Simulation summary

Q: What does detailed balance with unit sticking on r²SCAN+rVV10//rev-vdW-DF2 give for CH<sub>3</sub>N(CH<sub>3</sub>)CH<sub>2</sub>C(CH<sub>3</sub>)O(ads) on Ni<sub>2</sub>Al<sub>3</sub>(10-11) with Al termination (remark: the same calculation in rev-vdW-DF2 missed its lab check on binding energies)?
A: The log10(k<sub>des</sub>/s⁻¹) at 200 °C is -14.4, the log10(k<sub>des</sub>/s⁻¹) at 300 °C is -8.3 and the log10(k<sub>des</sub>/s⁻¹) at 400 °C is -4.1.